With GGA-PBE, we obtain for ScLiS₂ (No. 166) (-3% isotropic strain within the (0001) plane) a calculated band gap of 1.3 eV.

With DFT-LDA, we obtain for NbCo (Pm-3m) (+1% uniaxial strain along [111]) a volume of 14 Å³/atom.

With GGA-PBE, we obtain for rock-salt CdTe (Fm-3m) a density of states within about 0.2 eV of the Fermi level of 0.417 states/eV per atom and a mean Fermi velocity of 5.806 10⁵ m/s.

With PET-MAD-S 1.6 (machine-learned potential), we obtain for ordered LiTa₀.₅Nb₀.₅O₃ (No. 146) (+3% isotropic strain within the (0001) plane) an energy relative to the unstrained cell of 19.75 meV/atom and a mean in-plane stress, positive in tension of 9.168 GPa.

Calculations on an isolated sheet of molybdenum ditelluride (in-plane strain: -1.6%, biaxial) with MACE-MPA-0 (machine-learned potential) yield an energy relative to the unstrained cell of 5.580 meV/atom and a mean in-plane stress, positive in tension of -1.581 N/m.

Calculations on tetragonal lithium indium oxide with GGA-PBEsol yield a static dielectric constant of 23.

With WC, we obtain for octalithium plumbate (No. 148) (-1.6% [0001] uniaxial strain) an energy relative to the unstrained cell of 1.071 meV/atom and a uniaxial stress, positive in tension of -2.177 GPa.

With optB88-vdW, we obtain for TiTaS₃Te (No. 156) a volume of 22 Å³/atom.

With GGA-PBEsol, we obtain for CuNiLi₂O₄ (No. 74) a formation energy of -1.3 eV/atom.

Calculations on ordered Mg₀.₇₅Zn₀.₂₅O (No. 123) (-3% [001] uniaxial strain) with HSE06@PBE yield a calculated band gap of 5.0 eV.

Calculations on Ni₂CoFe (No. 51) with GGA-PBEsol yield a density of 9.120 g/cm³, a mean distance to the nearest neighbour of 2.454 Å, a lattice constant a of 4.918 Å, a lattice constant b of 3.483 Å, a lattice constant c of 4.936 Å and a mean distance from the Co site to its 12 nearest neighbours of 2.461 Å.

With GGA-PBEsol, we obtain for VSbO₂Se₂ (No. 65) a calculated band gap of 0.0 eV.

With RPBE, we obtain for SnSi₂CGe₂ (No. 119) (remark: doubtful) a density of states within about 0.2 eV of the Fermi level of 0.282 states/eV per atom.

Calculations on VMoS₄ (No. 187) (-0.5% isotropic strain within the (0001) plane) with PBE+D3(BJ) yield a density of states within about 0.2 eV of the Fermi level of 0.305 states/eV per atom, a spin polarisation near the Fermi level of -34.10 % and a largest spin moment on one atom of 0.665 μB.

With GGA-PBE, we obtain for CoFe₆ (No. 12) (-0.5% [001] uniaxial strain) a density of states within about 0.2 eV of the Fermi level of 0.751 states/eV per atom, a spin polarisation near the Fermi level of 23.17 %, a largest spin moment on one atom of 2.465 μB, an energy relative to the unstrained cell of 0.235 meV/atom and a uniaxial stress, positive in tension of -1.262 GPa.

With MACE-MPA-0 (machine-learned potential), we obtain for ordered Ba₀.₅Sr₀.₅HfO₃ (No. 225) (+0.8% isotropic strain within the (110) plane) an energy relative to the unstrained cell of 1.836 meV/atom and a mean in-plane stress, positive in tension of 2.487 GPa.

With SevenNet-0+D3(BJ) (machine-learned potential), we obtain for Bi₃As₅O₁₂ (No. 1) (remark: without LO-TO splitting) a highest zone-center phonon of 752 cm-1.

With GGA-PBE, we obtain for thallium lead iodide (No. 63) a hole mass (harmonic mean over directions) of 0.810 m_e.

Calculations on Al₃Co₆TaTi₂ (No. 25) ((001) in-plane biaxial strain of +1.5%, no out-of-plane cell relaxation) with optB86b-vdW yield a density of states within about 0.4 eV of the Fermi level of 0.773 states/eV per atom, a spin polarisation near the Fermi level of -0.34 % and a largest spin moment on one atom of 0.332 μB.

Calculations on ordered Ga₀.₅Al₀.₅P (No. 160) with GGA-PBEsol (remark: without LO-TO splitting) yield a highest zone-center phonon of 437 cm-1.

With GGA-PBE, we obtain for Ta₂Se₈I (No. 97) (-1.6% isotropic strain within the (001) plane) a strain normal to the (001) plane of 0.175 %.

With r²SCAN, we obtain for an isolated sheet of ZrSSe (in-plane strain: -1.5%, biaxial) a hole mass (harmonic mean over directions) of 0.225 m_e, an energy relative to the unstrained cell of 5.550 meV/atom and a mean in-plane stress, positive in tension of -1.460 N/m.

Calculations on ordered TiSe₀.₂₅Te₁.₇₅ (No. 156) with rev-vdW-DF2 yield a volume of 27 Å³/atom.

With GGA-PBE, we obtain for vanadium dioxide (No. 136) (constrained to the SnO₂ lattice) a lowest optical phonon at the zone centre (negative if imaginary) of -386.6 cm⁻¹.